HSE06 run on Ru2Co3 (space group C2/m) finished: computed band gap = 0.00 eV
r2SCAN run on TiTaNb2N4 (110) surface (space group P4mm), 4.3 Å film finished: mean distance to the nearest neighbour = 2.128 Å, distance between the film's outermost nuclei = 2.605 Å, shortest distance between two atoms = 2.034 Å
SG4 run on Nb4NiInC2 (11-20) surface (space group P-6m2), 6.2 Å film (remark: doubtful: it includes the strain energy of another functional's geometry) finished: surface energy = 2.56 J/m²
PBEsol run on AgCuSn (space group F-43m), (110) surface, 8.6 Å film (remark: doubtful) finished: work function = 4.47 eV
r2SCAN run on GaGe2Bi (space group I-42d), (110) surface, 4.2 Å film finished: work function = 4.37 eV
vdW-DF2 run on Pt3NiO8 (space group R-3m), free-standing 2D crystal, 1 layer finished: ionization potential = 7.64 eV
PBEsol run on Sn3Ge2Si (space group Pmm2), Al substitutional on Si (site 1 of 2), 1 in 4 finished: substitution energy = -0.09 eV
PBEsol run on AgCu2SbSe4 (space group I-42m), Au substituting for Ag, 1 in 4 finished: density of states within about 0.4 eV of the Fermi level = 0.345 states/eV per atom